{"compound": "hexagonal GaN", "system": "complex of a substitutional In impurity at the Ga site and a native Ga interstitial (In_Ga–Ga_i), charge +3, atom: Ga with 4 N at 1.93 to 2.31 Å and 6 Ga at 2.38 to 2.63 Å, part of the defect", "method": "HSE06 ΔSCF on r²SCAN geometries", "remark": "such values missed their lab check, which had only other elements", "Ga 2p core-level shift relative to the perfect crystal [eV]": 2.83}
{"compound": "amorphous phase of In-Ga-Zn-O with 4:1:1 cation stoichiometry", "system": "O atom (bonded to 4 In; 3.46 Å from the defect) at interstitial H (charge +1; as a hydroxyl; nearest metals In at 2.7 Å, Zn at 2.7 Å, Zn at 2.8 Å, In at 2.8 Å and In at 2.9 Å)", "method": "LAK on r²SCAN geometries", "remark": "such values missed their lab check; a learned potential made the glass", "¹⁷O quadrupole coupling constant (C_Q) [MHz]": 1.58}
{"compound": "a single Ta adatom on Pd(111)", "method": "PBEsol", "shortest adatom–Pd bond length at the global-minimum site [angstrom]": 2.31, "elevation above the unadsorbed surface's outermost atom at the energetically lowest site [angstrom]": 1.55, "Bader charge at the most stable site [e]": 1.18, "abs(ms) of the adatom from Hirshfeld partitioning, lowest-energy adsorption site [μ_B]": 0.00, "ΔE_hcp-fcc [eV]": -0.044}
{"compound": "CCHCC(O)CH2CH2CC(a) → CH2C(O)CCHC(a) + CH2CC(a) on the iridium (100) surface", "method": "rev-vdW-DF2", "remark": "not checked against measurements", "reaction energy relative to isolated adsorbed species, without coadsorbate interactions [eV]": -0.16}
{"compound": "[Ag(C2H8N2)(OH)] (solvent: water)", "system": "distorted T-shaped, singlet, ligand bound by 2 amine N; ligand, in any protonation state: ethylenediamine", "method": "B3LYP-D4/C-PCM with no outer waters", "length of the O–H bond to the most positive H atom [angstrom]": 0.968, "ZPE correction [kJ/mol]": 327.0, "Ag coordination number": 3}
{"compound": "amorphous phase of In-Ga-Zn-O with 1:3:6 cation stoichiometry", "system": "O atom (bonded to 2 Ga and 1 Zn; 3.14 Å from the defect) at interstitial H (charge +1; as a hydroxyl; nearest metals Ga at 2.4 Å, Ga at 2.5 Å, Zn at 2.8 Å, In at 3.4 Å and Zn at 3.5 Å)", "method": "LAK on r²SCAN geometries", "remark": "such values missed their lab check; a learned potential made the glass", "¹⁷O quadrupole coupling constant (C_Q) [MHz]": 4.49}
{"compound": "non-centrosymmetric orthorhombic Pca21 HfO2 with Se on 3.12% of the anion positions", "system": "stress-free, Hf32O62Se2 cell, uniform polarization reversal with the polar and spacer layers swapping roles", "method": "r²SCAN+rVV10", "VTS per cation [Å^3]": 36.21, "computed VBM–CBM gap (at the transition state) [eV]": 3.01}
{"compound": "reaction Rh(MeCp)(chd)* → Rh(MeCp)* + chd* on Rh(111) precovered with 7.6 CO per nm²", "system": "1.57 nm² cell, chd: 1,3-cyclohexadiene", "method": "harmonic transition-state theory on rev-vdW-DF2", "remark": "this method missed its lab check on clean surfaces' barriers; the barrier may be too high, as the path starts above the reactants' lowest state; any barrier to entering the layer is left out; may be too fast, as any rise to the separated fragments isn't counted", "log10 γ (reaction probability per gas-phase collision with the surface, no blocking by the layer, 300 °C)": 0.0}
{"compound": "amorphous InGaO_x (In/Ga = 1/5)", "system": "O atom (bonded to 2 In and 1 Ga; 3.51 Å from the defect) at interstitial H (charge -1; as a hydroxyl; nearest metals Ga at 2.3 Å, Ga at 2.8 Å, Ga at 2.8 Å, Ga at 2.8 Å and Ga at 3.2 Å)", "method": "r2SCAN", "remark": "such values missed their lab check; a learned potential made the glass; the structure isn't a minimum in HSE06; metals trap two of the electrons, and in HSE06 such forms are almost never as stable as charge +1", "¹⁷O quadrupole coupling constant (C_Q) [MHz]": 5.51, "asymmetry parameter of the nuclear quadrupole interaction": 0.24}
{"compound": "amorphous phase of In-Ga-Zn-O with 5:1:3 cation stoichiometry", "system": "Zn atom (bonded to 4 O; 3.15 Å from the defect) at an O vacancy holding one H (charge -1; as H on metal; the missing O was bonded to 4 In; nearest metals In at 1.7 Å, In at 1.8 Å, In at 2.2 Å, In at 2.4 Å and Zn at 3.2 Å)", "method": "r2SCAN", "remark": "such values missed their lab check; a learned potential made the glass; it may ionize in a larger cell; metals trap two of the electrons, and in HSE06 such forms are almost never as stable as charge +1", "⁶⁷Zn C_Q [MHz]": 15.7, "asymmetry parameter of the nuclear quadrupole interaction": 0.47}
{"compound": "WC", "space_group": "P-6m2", "system": "In on W's site", "method": "r2SCAN", "remark": "not checked against measurements", "solution energy of In relative to bulk In and bulk W [eV]": 5.90}
{"compound": "InAlP2 (P-4m2) with Mg on 6.25% of the Al sites (6.8×10²⁰ cm⁻³)", "system": "ordered alloy, periodic array of neutral dopants, at the undoped r2SCAN lattice, no spin-orbit coupling", "method": "r2SCAN", "remark": "not checked against measurements", "dopant scattering strength for holes 0.19 eV from the band edge at scattering vector 0.55 Å⁻¹, as rms matrix element times cell volume [eV Å³]": 37}
{"compound": "a single Au adatom on Ta(110) under 1.5% of biaxial tension", "method": "RPBE", "remark": "not checked against measurements", "minimum activation energy for surface diffusion by hopping [eV]": 0.335}
{"compound": "wz-Al0.75Sc0.25N:Ca,Si with 2.08% Ca and 2.08% Si as percentages of all cation sites", "system": "stress-free, one quasi-random Al34Sc12SiCaN48 cell, uniform polarization reversal through the layered hexagonal structure", "method": "r2SCAN", "remark": "the same calculation in r2SCAN+rVV10 missed its lab check; real films switch at far lower fields", "intrinsic coercive field for forward switching, from the steepest slope of the energy path [MV/cm]": 19.6, "Ec,int from the path's maximum slope, backward direction [MV/cm]": 18.6}
{"compound": "the reaction SiC(CH3)(NCH3)2* → Me-amd* + Si* on Ni/Si-terminated NiSi(010) (axes b < a < c)", "system": "Me-amd: N,N'-dimethylacetamidinate", "method": "rev-vdW-DF2", "remark": "this method missed its lab check; the surface itself rearranges; a pose that displaces a surface atom is lower", "activation barrier relative to the adsorbed reactant [eV]": 0.27}
{"compound": "a single Co adatom on bare wurtzite ZnO(10-10)", "method": "transition-state theory on r²SCAN+rVV10", "remark": "this method missed its lab check on barriers; functionals disagree on its spin", "site-to-site jump frequency per path along the second-easiest direction at 25 °C [s⁻¹]": 1.4e-08, "site-to-site jump frequency per path along the second-easiest direction at 100 °C [s⁻¹]": 0.00018, "site-to-site jump frequency per path along the second-easiest direction at 250 °C [s⁻¹]": 9.1, "site-to-site jump frequency per path along the second-easiest direction at 400 °C [s⁻¹]": 3700}
{"compound": "gas-phase dissociative ionization e⁻ + NbF4(OtBu) → NbF3(OtBu) + F⁺ + 2 e⁻", "method": "PBE0-D3(BJ)//ωB97X-D3(BJ)", "remark": "not checked against measurements", "thermodynamic threshold (T = 0 K) [eV]": 22.72}
{"compound": "the reactant complex of the gas-phase protolysis WOCl4 + CH3CH(CH3)OH → WO(CH3CH(CH3)O)Cl3 + HCl", "system": "singlet", "method": "ωB97X-D3(BJ)", "r(W–Cl) of the scissile bond [angstrom]": 2.31, "W-Cl Mayer bond order (bond broken by the reaction)": 1.04, "r(H–O) of the scissile bond [angstrom]": 0.97, "H-O Mayer bond order (bond broken by the reaction)": 0.94, "W–O separation for the bond created by the reaction [angstrom]": 2.34, "W-O MBO (bond formed on reaction)": 0.25}
{"compound": "H-terminated Si(100)-(2×1) (one H per dimer atom)", "system": "one impact of a neutral 25 eV He atom, incident along the normal, aimed at a point 0.1 Å from the highest Si atom, on a line that passes 0.58 Å from H 1.4 Å above the top and 0.10 Å from Si at the top, slab at 0 K, at the moment of the greatest force on the projectile", "method": "r2SCAN", "remark": "not checked against measurements; one trajectory, not a mean", "system potential energy measured from that of the unperturbed target and the free projectile [eV]": 12.51}
{"compound": "Pca2_1 HfO2 (111) slab in vacuum (5 cation layers)", "system": "polar axis c, 1×2 cell, with 1 × (O²⁻ added on the positive face and O²⁻ taken off on the negative face) per 90 Å² cell", "method": "LDA on r²SCAN+rVV10 geometries", "remark": "not checked against measurements", "ΔE per added surface charge pair vs. the bare slab (ΔE < 0 is favorable) [eV]": -0.960, "vacuum level of the positively polarized surface relative to the negatively polarized surface [eV]": 0.36}
{"compound": "Si0.5Ge0.5(100) p(2×2) buckled-dimer surface with 9.8 Cl atoms nm⁻² adsorbed on the initially clean surface", "system": "removal of one surface atom as SiCl3(g), 1.23 nm² cell", "method": "RPBE//r²SCAN+rVV10", "remark": "not checked against measurements; a rebuilt layer, which a real surface needn't reach; an upper bound; one random arrangement of the alloy", "ΔE_removal at the most favorable site found, with any ligands drawn from the surface [eV]": 0.79}
{"compound": "Si3H8 adsorbate on tetragonal MoSi2(112) (Si termination) precovered with C6H6 at 1.8 nm⁻²", "system": "1.65 nm² cell", "method": "RPBE//rev-vdW-DF2", "remark": "the same calculation in rev-vdW-DF2 missed its lab check on clean surfaces; the clean surface's cell may differ in width", "adsorption energy penalty vs. the clean surface (positive = weaker binding) [eV]": 0.10}
{"compound": "Ruddlesden-Popper form of Ba5Sn4O13", "system": "stress-free, space group I4/mmm, the ideal Ruddlesden-Popper cell's axes a ≤ b", "method": "LDA", "remark": "the same calculation in r2SCAN+rVV10 missed its lab check", "frequency of the soft mode polarized along a [1/cm]": 127, "soft-mode frequency along the b axis [1/cm]": 127, "soft TO mode frequency for E ∥ c [1/cm]": 137, "soft-mode dielectric strength normalised to the sum over all polar phonons (E ∥ a)": 0.40, "relative contribution of the soft mode to the lattice dielectric constant along b": 0.40, "fraction of the c-axis ionic permittivity due to the soft mode": 0.35}
{"compound": "amorphous In-Ga-Zn oxide (In:Ga:Zn = 1:4:1)", "system": "In atom (neighbours O at 2.00, 2.05, 2.12, 2.13 and 2.56 Å; nearest metal Ga at 3.17 Å; 4.63 Å from the defect) at an O vacancy (charge +1; the missing O was bonded to 3 Ga; nearest metals Ga at 1.8 Å, Ga at 2.1 Å, Ga at 3.0 Å, Zn at 3.1 Å and Ga at 3.5 Å)", "method": "HSE06 on r²SCAN geometries", "remark": "not checked against measurements; a learned potential made the glass; this method's Ga and In couplings were 30 to 70% too small in two measured radicals; the isotropic part lacks core polarization; this form is never the stable one in HSE06", "A_iso(¹¹⁵In) [MHz]": 185, "¹¹⁵In A-tensor principal value (smallest by absolute value) [MHz]": 183, "¹¹⁵In HFCC (intermediate-magnitude principal component) [MHz]": 183, "¹¹⁵In HFCC (largest-magnitude principal component) [MHz]": 190}
{"compound": "net deposition reaction WBr5 (g) + 5⁄2 H2O (g) -> W (s) + 5⁄4 O2 (g) + 5 HBr (g)", "method": "RPBE//rev-vdW-DF2", "remark": "this method missed its lab check, putting depositions too far uphill", "electronic energy change of the reaction, ΔE [eV]": 6.66, "free energy of reaction, ΔGr, at 200 °C and a partial pressure of 1 bar for each gas [eV]": 4.45, "free energy of reaction, ΔGr, at 300 °C and a partial pressure of 1 bar for each gas [eV]": 4.10, "free energy of reaction, ΔGr, at 400 °C and a partial pressure of 1 bar for each gas [eV]": 3.76}
{"compound": "N_O point defect close to the interface of amorphous Al2O3 on amorphous InGaZn4O7", "system": "0.3 Å into the amorphous Al2O3 from interface 1", "method": "HSE06", "remark": "one site in one model; shallow levels aren't counted; includes a wider rearrangement of the stack; a more oxidized form may be more stable; a charge that is stable in HSE06 wasn't tried in r2SCAN", "stable charge state q at EF = EV (amorphous InGaZn4O7) [e]": 5, "stable charge state at the CBM of amorphous InGaZn4O7 [e]": -1}
{"compound": "HfSiO4", "space_group": "I41/amd", "system": "Si on Hf's site next to Si on Hf's site, charge 0, atom: O with 1 Si at 1.60 Å and 1 Hf at 2.10 Å, 2.7 Å from the defect", "method": "HSE06 ΔSCF on r²SCAN geometries", "remark": "such values missed their lab check", "O 1s core-level shift relative to the perfect crystal [eV]": -1.33}
{"compound": "first intermediate in the aqueous cleavage of the Si-O bond of Si(OSiH3)3-OH (a cluster model of SiO2) by HO2⁻ (keeping its O-O bond)", "system": "3 further explicit waters, etchant at 1 mol/L, associative path; at this point: adduct", "method": "B3LYP-D4/C-PCM", "Si-O bond distance (bond to the leaving group) [angstrom]": 1.663}
{"compound": "amorphous phase of In-Ga-Zn-O with 1:1:2 cation stoichiometry", "system": "O atom (neighbours Ga at 1.81 Å (which has 4 O), Zn at 1.95 Å (4 O), In at 2.06 Å (4 O); 2.77 Å from the defect) at an O vacancy with one H 3.1 Å away (charge 0; as H on metal; the missing O was bonded to 2 Ga and 1 Zn; the metals nearest to the vacant site are In at 1.9 Å, Zn at 2.2 Å, Ga at 2.7 Å, In at 3.0 Å and Ga at 3.1 Å)", "method": "LAK on r²SCAN geometries", "remark": "a learned potential made the glass; it may ionize in a larger cell; this form is never the stable one in HSE06", "s-orbital spin population in the atom's PAW sphere [electrons]": 0.008, "p contribution to the atom's net spin in its projector augmented-wave (PAW) sphere [electrons]": 0.074}
{"compound": "RhSi", "space_group": "Pnma", "system": "P bound to the Rh vacancy, P next to 5 Rh and 3 Si, one Si atom moved from its own site to a site of Rh", "method": "r2SCAN", "remark": "rough, from a coarse k-mesh", "V_rel [Å^3]": 1.8}
{"compound": "InAs (F-43m) with Sn on 6.25% of the As sites (1.1×10²¹ cm⁻³)", "system": "periodic array of neutral dopants, at the undoped r2SCAN+rVV10 lattice, no spin-orbit coupling", "method": "TASK on r²SCAN geometries", "remark": "the same calculation in HSE06 missed its lab check; the mass is rough, as the band is strongly mixed", "hole Drude effective mass [m0]": 0.470, "ωp (unscreened) [eV]": 1.81}
{"compound": "zincblende GaAs", "space_group": "F-43m", "system": "substitutional Ta impurity at the Ga site (Ta_Ga), charge +1, 1 unpaired electron", "method": "r2SCAN", "Ta displacement from the ideal lattice site [angstrom]": 0.00}